Computed values

PdNiGeSi (space group P4mm), +1.6% biaxial strain in the (100) plane
functional: PET-OMat-S (machine-learned potential)
strain energy per atom: 2.378 meV per atom
direction-averaged in-plane stress σip (positive for tension): 1.589 GPa

2H-WSe2, +2% axial strain in the [1-100] direction
functional: SevenNet-l3i5+D3(BJ) (machine-learned potential)
strain energy per atom: 3.002 meV per atom
uniaxial stress (tension positive): 2.411 GPa

TaNb3As2P2 (space group No. 25), -2.4% (001) biaxial strain
functional: PET-MAD-S 1.6 (machine-learned potential)
strain energy per atom: 19.08 meV per atom
direction-averaged in-plane stress σip (positive for tension): -7.865 GPa

rubidium copper titanium nitride (RbCuTiN2) (space group No. 115), -0.75% axial strain in the [001] direction
functional: DFT-PBEsol
strain energy per atom: 0.473 meV per atom

BiSbS3, ultrathin sheet, both in-plane lattice constants changed by -0.8%
functional: DFT-PBE
strain energy per atom: 1.145 meV per atom
avg. in-plane σ2D (tension > 0): -0.790 N/m

CoNi2Cu intermetallic (space group No. 99), -3% (001) biaxial strain, out-of-plane dimension fixed
functional: MACE-MPA-0 (machine-learned potential)
strain energy per atom: 28.53 meV per atom
direction-averaged in-plane stress σip (positive for tension): -15.00 GPa

cinnabar HgTe, +1% (0001) biaxial strain
functional: DFT-r2SCAN
strain energy per atom: 0.442 meV per atom
direction-averaged in-plane stress σip (positive for tension): 0.209 GPa

W2MoS4Se2, ultrathin sheet, both in-plane lattice constants changed by -3%
functional: DFT-PBEsol
strain energy per atom: 30.49 meV per atom
avg. in-plane σ2D (tension > 0): -5.768 N/m

zincblende GaN (space group No. 216), +1% (001) biaxial strain
functional: Stillinger-Weber (force field)
strain energy per atom: 2.316 meV per atom
direction-averaged in-plane stress σip (positive for tension): 3.209 GPa

hexagonal-diamond Ge, +1.2% [11-20]/[0001] shear strain
functional: AM05
strain energy per atom: 0.431 meV per atom
shear stress: 0.466 GPa

InGa7Se4S4 (space group No. 8), -2% axial strain in the [010] direction
functional: PET-OMAD-S+D3(BJ) (machine-learned potential)
strain energy per atom: 2.630 meV per atom
uniaxial stress (tension positive): -1.961 GPa

orthorhombic CaBr2, -1% axial strain in the [010] direction
functional: DFT-PBEsol
strain energy per atom: 0.172 meV per atom
uniaxial stress (tension positive): -0.158 GPa

SrSnBi2 intermetallic (space group No. 139), -1.6% axial strain in the [110] direction
functional: PET-OMAD-S (machine-learned potential)
strain energy per atom: 1.348 meV per atom
uniaxial stress (tension positive): -0.921 GPa

C49 ZrSi2, +1% (001) biaxial strain, out-of-plane dimension fixed
functional: SevenNet-l3i5 (machine-learned potential)
strain energy per atom: 2.781 meV per atom
direction-averaged in-plane stress σip (positive for tension): 2.584 GPa

ordered In0.75Al0.25P (space group No. 8), -2.4% [001] uniaxial strain, lateral dimensions fixed
functional: CHGNet 0.3.0 (machine-learned potential)
strain energy per atom: 2.989 meV per atom
uniaxial stress (tension positive): -1.643 GPa

WMoSe2Te2 (space group No. 187), +2.4% (0001) biaxial strain, out-of-plane dimension fixed
functional: PBEsol0
remark: doubtful: it includes the strain energy of another functional's geometry
strain energy per atom: 23.16 meV per atom

Ga4As3Sb (space group R3m), -2.4% biaxial strain in the (0001) plane, other dimensions held
functional: DFT (LDA)
strain energy per atom: 14.94 meV per atom
direction-averaged in-plane stress σip (positive for tension): -4.439 GPa

MnCoSn4 intermetallic (space group No. 97), +0.75% (110) biaxial strain
functional: MACE-MPA-0 (machine-learned potential)
strain energy per atom: 1.053 meV per atom
direction-averaged in-plane stress σip (positive for tension): 1.135 GPa

cadmium mercury selenide (Cd5HgSe6) (space group No. 8), +2.4% axial strain in the [100] direction
functional: Stillinger-Weber (force field)
strain energy per atom: 3.639 meV per atom
uniaxial stress (tension positive): 1.725 GPa

hexagonal Gd2O3 (space group No. 164), +1% (0001) biaxial strain
functional: LDA (VWN)
remark: doubtful: it includes the strain energy of another functional's geometry
strain energy per atom: 6.453 meV per atom

lead oxide (PbO), ultrathin sheet, +2% uniaxial strain along the shortest lattice vector
functional: DFT-PBE
strain energy per atom: -0.038 meV per atom
σ2D (uniaxial, tensile positive): -0.021 N/m

spinel CdIn2O4 (space group Fd-3m), +0.5% uniaxial strain along [110]
functional: CHGNet 0.3.0 (machine-learned potential)
strain energy per atom: 0.116 meV per atom
uniaxial stress (tension positive): 0.464 GPa

zirconium oxide (ZrO2) (space group No. 137), -1.2% (110) biaxial strain
functional: DFT-PBE
strain energy per atom: 4.239 meV per atom
direction-averaged in-plane stress σip (positive for tension): -4.657 GPa

rhombohedral Al4C3 (space group No. 166), -3% (0001) biaxial strain
functional: DFT-r2SCAN
strain energy per atom: 31.95 meV per atom
direction-averaged in-plane stress σip (positive for tension): -15.73 GPa